Simulation summary

DFT (r2SCAN) gives a (10-10)-oriented surface of hexagonal FeCoSi (P-62m, no. 189) (film thickness 20.3 Å) a surface energy of 2.57 J m⁻².